First-principles data

- hexagonal AuAg<sub>3</sub> (space group P-6m2, #187): WC density of states within about 0.2 eV of the Fermi energy 0.272 states/eV per atom, ⟨v<sub>F</sub>⟩ 13.19 10⁵ m/s
- hexagonal NbN (space group P6<sub>3</sub>mc, #186): DFT (PBEsol) density of states within about 0.2 eV of the Fermi energy 0.290 states/eV per atom, ⟨v<sub>F</sub>⟩ 3.307 10⁵ m/s
- monoclinic BaSb<sub>2</sub> (space group P2<sub>1</sub>/m, #11), +3% strain along the [010] axis, no transverse cell relaxation: DFT (PBEsol) (remark: doubtful) density of states within about 0.2 eV of the Fermi energy 0.175 states/eV per atom
- CoMn (space group P-6m2): DFT-LDA (remark: doubtful) density of states within about 0.2 eV of the Fermi energy 1.355 states/eV per atom, ⟨v<sub>F</sub>⟩ 3.079 10⁵ m/s
- 1T-NbSe<sub>2</sub> (space group P-3m1, #164): GFN1-xTB (tight binding) density of states within about 0.2 eV of the Fermi energy 1.206 states/eV per atom, ⟨v<sub>F</sub>⟩ 2.068 10⁵ m/s
- rhombohedral Si<sub>5</sub>Ge<sub>3</sub>Sn<sub>2</sub> (space group R3m, #160), +1.5% (0001) biaxial strain, out-of-plane dimension fixed: DFT (PBE) density of states within about 0.2 eV of the Fermi energy 0.048 states/eV per atom, E<sub>strained</sub> − E<sub>unstrained</sub> 4.955 meV per atom, average in-plane normal stress (+ tensile, − compressive) 2.218 GPa
- rhombohedral Mn<sub>2</sub>STe (space group R-3m, #166): DFT (PBEsol) (remark: doubtful) density of states within about 0.2 eV of the Fermi energy 0.256 states/eV per atom
- FeCoPt2B2 (space group Fmm2): DFT-LDA density of states within about 0.2 eV of the Fermi energy 0.766 states/eV per atom, spin polarization around the Fermi energy -43.06 %, highest spin moment of any atom 2.078 μB
- orthorhombic Ba<sub>2</sub>Hf<sub>2</sub>SiCl<sub>5</sub> (space group Immm, #71): r2SCAN meta-GGA density of states within about 0.2 eV of the Fermi energy 0.262 states/eV per atom
- orthorhombic PtNi<sub>2</sub>Al<sub>3</sub> (space group Fmm2, #42), -1.2% [100] uniaxial strain: optB88-vdW density of states within about 0.2 eV of the Fermi energy 0.400 states/eV per atom
- orthorhombic TiTaGe<sub>2</sub>Si<sub>2</sub> (space group F222, #22), strained +3% in shear between [010] and [001]: PBE+SOC density of states within about 0.2 eV of the Fermi energy 0.289 states/eV per atom
- rock salt AlP (space group Fm-3m, #225): PBEsol+D3 density of states within about 0.2 eV of the Fermi energy 0.321 states/eV per atom, ⟨v<sub>F</sub>⟩ 6.685 10⁵ m/s
- hexagonal TaSe<sub>2</sub> (space group P6<sub>3</sub>/mmc, #194): DFT (PBE) density of states within about 0.2 eV of the Fermi energy 0.813 states/eV per atom
- tetragonal Pb<sub>2</sub>NbTiO<sub>6</sub> (space group P4/mmm, #123): DFT (PBE) density of states within about 0.2 eV of the Fermi energy 0.255 states/eV per atom, highest spin moment of any atom 0.057 μB, spin polarization around the Fermi energy 2.81 %
- cubic Li<sub>2</sub>CdPb (space group F-43m, #216): r2SCAN meta-GGA density of states within about 0.2 eV of the Fermi energy 0.106 states/eV per atom
- tetragonal WPt<sub>3</sub> (space group I4/mmm, #139), -2.25% (001) biaxial strain, out-of-plane dimension fixed: PW91 density of states within about 0.2 eV of the Fermi energy 0.641 states/eV per atom, ⟨v<sub>F</sub>⟩ 4.711 10⁵ m/s